According to LDA, CdI2-type HfS₂ (applied [11̄00]–[0001] shear of +2.25%) (remark: doubtful) has an average electron effective mass of 0.52 mₑ. According to mBJ, YAgSe₂ (P2₁2₁2₁, orthorhombic) has an average electron effective mass of 1.14 mₑ. According to GGA-PBE, TiSiO₄ (Pnc2, orthorhombic) (biaxial ε∥ = -2%, (001) plane) has an average electron effective mass of 2.04 mₑ. According to r2SCAN+rVV10, Mg₃GeO₄ (Cm, monoclinic) has an average electron effective mass of 0.48 mₑ. At the GGA-PBEsol level, BaAl₂TiO₆ (P4/mmm, tetragonal) shows an average electron effective mass of 0.93 mₑ. According to GGA-PBE, GeHfO3 (I4/m) has an average electron effective mass of 0.44 mₑ. According to GFN1-xTB (tight binding), SnSi₅C₆ (P3m1, trigonal) has an average electron effective mass of 0.83 mₑ. According to GGA-PBEsol, Hf2GeSiO8 (Pmmm) has an average electron effective mass of 0.34 mₑ. According to r2SCAN+D3(BJ), LaBiAl2O6 (P42/mcm) (-3% biaxial strain in the (001) plane, other dimensions held) has an average electron effective mass of 0.44 mₑ. According to GGA-PBE, HfZrGe2O8 (C222) has an average electron effective mass of 0.56 mₑ. According to GFN1-xTB (tight binding), GeSi₂N₄ (Cc, monoclinic) (biaxial ε∥ = -2.25%, (001) plane) has an average electron effective mass of 0.72 mₑ. According to GGA-PBEsol, Sr₂PbTiO₆ (P4mm, tetragonal) (uniaxial strain ε = +0.5% along [100]) has an average electron effective mass of 0.30 mₑ. At the AM05 level, Ba₂ZrPbO₆ (P4/mmm, tetragonal) shows an average electron effective mass of 0.19 mₑ. At the LDA level, MgAg₂SiTe₄ (I4̄, tetragonal) shows an average electron effective mass of 0.09 mₑ. At the r2SCAN+rVV10 level, As₃N₅ (Imm2, orthorhombic) (biaxial ε∥ = +2.4%, (100) plane) shows an average electron effective mass of 0.26 mₑ. According to r²SCAN, RbNaBeF4 (P63) has an average electron effective mass of 0.62 mₑ. At the GGA-PBE level, GaAlP2 (P-4m2) (+1% biaxial strain in the (001) plane, other dimensions held) (remark: doubtful) shows an average electron effective mass of 0.19 mₑ. At the GGA-PBE level, Li₂AgCl₃ (Immm, orthorhombic) shows an average electron effective mass of 0.44 mₑ. According to r2SCAN+D3(BJ), ordered In₀.₅Ga₀.₅Se (P3m1, trigonal) (biaxial ε∥ = +1.5%, (0001) plane) has an average electron effective mass of 0.12 mₑ. According to GGA-PBEsol, Al₃Ta₃N₈ (Pm, monoclinic) has an average electron effective mass of 0.95 mₑ. At the LDA level, ordered Ge₀.₅Sn₀.₅Cl₂ (C2/m, monoclinic) shows an average electron effective mass of 0.54 mₑ. According to GGA-PBEsol, K2MnS2 (Ibam) (+1.6% uniaxial strain along [100], other dimensions held) has an average electron effective mass of 4.00 mₑ. According to GGA-PBE, ordered Sc₀.₂₅In₀.₅Al₀.₂₅N (P4mm, tetragonal) (uniaxial strain ε = +1.6% along [110]) has an average electron effective mass of 0.13 mₑ. According to r²SCAN, AlBNAs (R3m, rhombohedral) has an average electron effective mass of 0.35 mₑ.